DFT results

PtSc on amorphous HfO2; r2SCAN (remark: a learned potential made the glass); work function of the parted electrode 3.16 eV; unrelaxed work of separation 3.08 J/m²
Y3Zr2N4 (P-3m1, #164); r2SCAN+rVV10; mass that the first step takes up as Mg 2.2 %
Pd5B2(100) [C2/c]/GeO2(10-10) [P3121] stack; r2SCAN+rVV10 with HSE06 band edges (remark: this method failed a lab check: a barrier's change between two metals on one substrate); electron barrier 2.01 eV; hole barrier 3.42 eV
ScSe(100) [Fm-3m]/Sr2TiO4(001) [I4/mmm] junction; r2SCAN+rVV10 (remark: this method failed a lab check: work of separation); work of separation 1.76 J/m²
CaO(100) [Fm-3m]/AlGaAs2(100) [P-4m2] [zincblende (110)] interface; r2SCAN+rVV10 with HSE06 band edges; valence offset (film less substrate) -2.79 eV; conduction offset (film less substrate) 0.774 eV
Pt(100) [Fm-3m]/Ca3Ti2O7(100) [Cmc21] junction; r2SCAN+rVV10; shortest distance across 2.12 Å; interface dipole 3.68 eV
Fm-3m SrF2(110) on Cmcm Sr3Sn2O7(100); r2SCAN+rVV10 with HSE06 band edges; valence offset (film less substrate) -3.20 eV; conduction offset (film less substrate) 1.75 eV
TaSn (P213, #198); r2SCAN; density 12.51 g/cm³; cohesive energy 5.56 eV/atom; states at Fermi level 0.342 per eV per atom
monolayer ZrS2 on NbC(100); r2SCAN+rVV10; unrelaxed work of separation 1.02 J/m²; spacing 2.73 Å; work function of the contact 3.74 eV; change of vacuum level on adding the sheet 1.47 eV
amorphous Al1O1.29N0.14 on GaN; dielectric-dependent PBE0 (remark: a learned potential made the glass); theoretical insulator gap 6.48 eV
monolayer PbI2 on Pt(111); r2SCAN+rVV10 with HSE06 band edges (remark: this method failed a lab check: a barrier's change between two contacts, against spectra); hole barrier 2.05 eV
HfS2(0001) [P-3m1]/B6O(0001) [R-3m] junction; r2SCAN+rVV10; work of separation 0.724 J/m²; shortest distance across 1.86 Å; interface dipole 1.03 eV
Ga0.875In0.125P/AlSb0.1875P0.8125 heterojunction (substrate: AlAs0.125P0.875(110)); HSE06 with spin–orbit coupling; electron barrier from the first layer into the second -0.694 eV; hole barrier from the first layer into the second -0.166 eV; theoretical first layer's gap 2.19 eV; theoretical second layer's gap 1.33 eV
Al2Si2O7 (C2/c, #15); r2SCAN; volume 10.5 Å³ per atom
R-3c Zr3O(0001) on R-3m MgAl2Se4(0001); r2SCAN+rVV10 (remark: this method failed a lab check: work of separation); work of separation 0.866 J/m²
Fe4Co5 (I4/mmm); r2SCAN; largest atomic moment 3.08 μB; magnetisation 2.38 T; size of the spin polarisation at Fermi level 19 %; lead of parallel spins over the best other order 71 meV per magnetic atom